Computed values

formula  space group  case  functional  lowest zone-centre optic mode frequency (negative when imaginary) [cm-1]
monoclinic Ir₆TiHfSc₄  #12  +1% biaxial strain parallel to (100)  PET-OMat-S (machine-learned potential)  62.07
orthorhombic Mo₅Ti  #65  -  r2SCAN  190.7